DFT results

Calculations on neutral Vac$_{Li}$ in Li$_{2}$S (space group I4/mmm, No. 139) (biaxially strained by -1% in the (001) plane, supercell of 48 atoms, sulfur-rich) with PBEsol yield an E$_{f}$ of 1.33 eV. With PBEsol, we obtain for stannite-type Cu$_{2}$CoSnS$_{4}$ a theoretical HOMO-LUMO gap of 0.000 eV.